Calculated properties

Q: What does HSE06 give for B on Al's site next to C on N's site in wurtzite AlN in P63mc (charge 0, spin 1/2, about C1 symmetry)?
A: The total aluminum spin population is 0.15 electrons, the total boron spin population is -0.01 electrons, the total carbon spin population is 0.62 electrons and the total nitrogen spin population is 0.24 electrons.

Q: What does r2SCAN give for Mg at the coincidence boundary between Cu (001) and TiN (001) (substituting on the most compressed Cu site, one solute atom per 0.83 nm², matched at 13:9 surface cells, rotated by 33.7°, TiN strained by 1.5% and 1.5%) (remark: not checked against measurements; an idealized interface, with no sites tried inside the TiN)?
A: The segregation energy ΔE_seg from a bulk Cu substitutional site (negative if bound) is -0.17 eV.

Task: estimate the DD-PBE0 on HSE06 geometries result for the (In_Ga + Ca_Ga) complex in GaN (charge +1, spin 1, about Cs symmetry, nucleus: Ga with 4 N at 1.92 to 1.96 Å, 1.96 Å from the atom with the most spin, mean of 2 alike).
Answer: CQ(⁶⁹Ga) 20.1 MHz and spin-up minus spin-down electron count in the atom's Voronoi cell -0.007 electrons

Task: estimate the RPBE//rev-vdW-DF2 result for the reaction CH2CHC* → CHCHC* + H* on Si/Ti-terminated Ti5Si3(0001) (remark: the program warned about an electronic state).
Answer: Ea from the adsorbed reactant 0.87 eV

Q: What does BEEF-vdW on rev-vdW-DF2 geometries give for an ordered monolayer of the sulfonic acid C6H6O3S (R-SO3H → RSO3* + ½ H2, R = phenyl) on clean Ru(0001) single-crystal surface (3.17 molecules per nm², 1 per cell) (remark: this kind of calculation missed its lab check; such changes were mostly too negative)?
A: The ΔWF upon coating is -2.49 eV.

Q: What does optB88-vdW//rev-vdW-DF2 give for Ir(cod)Cp adsorbed on Ir(211) precovered with 5.5 H per nm² (1.82 nm² cell, cod: 1,5-cyclooctadiene) (remark: the same calculation in rev-vdW-DF2 missed its lab check on clean surfaces)?
A: The formation energy (against Ir(cod)Cp(g)) is -2.31 eV and the E_ads − E_ads(clean surface), positive if weaker is 1.65 eV.

Task: estimate the DD-RSH-CAM result for interstitial Mo in InAl3P4 in P-43m (an ordered alloy) (remark: a lower state may be missing; less sure for a partly filled d or f shell; a charge may not be stable; this method missed its lab check).
Answer: (3+/2+) CTL above the VBM 0.21 eV and (3+/2+) CTL below the CBM 2.34 eV

Q: What does r²SCAN+rVV10 give for the band of the Hf-O stretch of O bonded to Hf and three Zr (mixed with the Zr-O stretch of O bonded to Hf and three Zr; Zr-O stretch of O bonded to Hf and Zr; one mode per cell) at the reacting site before the step O-HfCl3* + H2O → O-HfCl2(OH)* + HCl (earlier: HfCl4 binds at O-H and loses Cl as HCl) on hydroxylated monoclinic ZrO2(-111), with 4.5 bridging OH per nm² (1.3 nm² cell) (remark: not checked against measurements; less sure, as it couples to atoms that were held)?
A: The out-of-plane IR intensity per cell is 62 km/mol.

Q: What does LDA on r²SCAN+rVV10 geometries give for an antipolar o-HfO₂ (010) film (Pbca, freestanding, 6 cation layers thick) (indexed on a 10.0 × 5.2 × 5.0 Å cell, with 2 × (O replaced by NH) on each face per 50 Å² cell) (remark: not checked against measurements; sensitive to the arrangement of H)?
A: The abs(E_vac(top face) − E_vac(bottom face)) is 0.00 eV.

Task: estimate the ωB97X-D3(BJ) result for the oxidative addition reaction IrH(PF₃)₃ + CH₃CH₂I → IrH(C₂H₅)I(PF₃)₃ in the gas phase.
Answer: atomic charge of Ir in the first reactant from Hirshfeld population analysis -0.23 e, R_C–I (reacting bond in reactant 2) 2.13 Å, C-I Mayer BO (reacting bond, reactant 2) 1.03 and Hirshfeld partial charge on C at the reaction site of the second reactant -0.08 e

Task: estimate the r2SCAN result for the O_i–S_Mo defect pair in Mo in Im3̄m, #229 (108-site supercell, 2.79 Å apart, sharing no host neighbours, O beside 5 Mo) (remark: not checked against measurements; the interaction reaches far, so further shells and periodic images may matter).
Answer: Eb (positive if bound) 1.266 eV

Task: estimate the ωB97X-D3(BJ) result for the reaction of TaF₅ with CH₃CH₂OH to form Ta(CH₃CH₂O)F₄ and HF in the gas phase.
Answer: 298 K reaction entropy at 1 bar -5.1 J/(mol K) and ZPE correction to ΔH_rxn -6.4 kJ/mol

Task: estimate the r²SCAN+rVV10 result for a short-circuited Mo(110)/wurtzite Al₀.₆₇Sc₀.₃₃N(0001)/Mo(110) capacitor (8 cation planes thick, ordered alloy with zigzag chains of the rarer cation, bcc Mo strained to fit the film, abrupt single-domain model, with Hf in place of all the outermost cations at its top interface, polarized toward the top interface, at the interface that the polarization points away from) (remark: not checked against measurements).
Answer: areal density of contacts between nitrogen in the film and molybdenum in the electrode 19.3 per nm², minimum distance between N in the film and Mo in the electrode 2.07 Å, average length of interfacial contacts between N atoms of the film and Mo atoms of the electrode 2.33 Å, areal density of contacts between aluminum in the film and molybdenum in the electrode 13.3 per nm², minimum distance between Al in the film and Mo in the electrode 2.66 Å and average length of interfacial contacts between Al atoms of the film and Mo atoms of the electrode 2.92 Å

Q: What does rev-vdW-DF2 give for N(CH₃)₂* → CH₃NCH₂* + H* on the Mo/Si-terminated (110) surface of tetragonal MoSi₂ (remark: not checked against measurements)?
A: The ΔrE for separately adsorbed species is -0.34 eV.

Task: estimate the r2SCAN result for a Ga atom (bonded to 5 O; 3.51 Å from the defect) at an O vacancy (charge +2; the missing O was bonded to 1 In, 1 Ga and 1 Zn; nearest metals Zn at 1.7 Å, Ga at 1.9 Å, In at 2.3 Å, Ga at 3.5 Å and Ga at 3.8 Å) in amorphous In-Ga-Zn oxide (In:Ga:Zn = 2:3:1) (remark: such values missed their lab check; a learned potential made the glass).
Answer: ⁷¹Ga C_Q 12.4 MHz and η (EFG) 0.82

Q: What does a mean-field microkinetic model on r²SCAN+rVV10//rev-vdW-DF2 (worse than guessing on published processes) give for an AB thermal ALD cycle for Co on Co(0001) with A = Co(Me-amd)2 and B = N₂O (doses: 10 Pa for 2 s then 100 Pa for 10 s, with 5 s purges, Me-amd: N,N'-dimethylacetamidinate) (remark: this model missed its lab check; the model has no sink for the precursor's carbon, so any that stays limits growth; the precursor may be bound too weakly, as this method favours another spin; saturation is unsure, as dense layers rebuild the surface; self-limited growth)?
A: The net Co GPC at 400 °C is 2.8 atoms/nm².